* bare Cu(111) slab, surface Cu atom (bonded to 2 H and 9 Cu; 0.1 Å above the adsorbate-free surface's top heavy atom; one of 2 alike) beside reacted H2 (split into 2 × H (on Cu)), areal coverage of 1.14 per square nanometer: r²SCAN ΔSCF on r²SCAN+rVV10 geometries (remark: other products may be lower) Cu 2p3/2 core-electron binding energy (CEBE) from E_F on a scale anchored to one measured line 932.73 eV, Cu 2p3/2 binding energy shift relative to the substrate peak -0.07 eV, Cu 2p3/2 core-level shift excluding final-state screening, relative to the same line of the substrate -0.09 eV, core-hole screening contribution to the Cu 2p3/2 BE shift relative to the substrate signal 0.02 eV